First-principles data

D022 vanadium trialuminide, under biaxial strain of +1% in the (110) plane / HSE06 / electronic DOS in a window of about ±0.2 eV centered on the Fermi energy 0.143 states/eV per atom / energy relative to the unstrained structure 2.992 meV/atom / average in-plane stress (tensile positive) 3.272 GPa